First-principles data

When β-Ga2O3 (C2/m) with Sn on 4.17% of the Ga sites (1.6×10²¹ cm⁻³) (periodic array of neutral dopants, site beside 6 O, at the undoped r2SCAN lattice, site symmetry m, no spin-orbit coupling) is calculated with r²SCAN (remark: the same calculation in HSE06 missed its lab check), the electron conductivity effective mass is 0.487 m₀ and the unscreened plasma energy ħω_p is 2.12 eV.
We ran HSE06 on r2SCAN geometries on S-doped GaAs (F-43m, 8.1×10²⁰ cm⁻³, 3.7% of As sites substituted) (neutral dopants in a periodic supercell, undoped r2SCAN lattice parameters, without SOC) (remark: this method missed its lab check; the sampled k-points may miss some valleys) and found that its electron conductivity effective mass is 0.230 m₀ and its unscreened plasma energy ħω_p is 2.21 eV.